Calculated properties

formula, space group, method, lowest optical phonon frequency at Γ (imaginary shown as negative) [1/cm]
AlCu₂Eu, R3̄m, HSE06, 64.95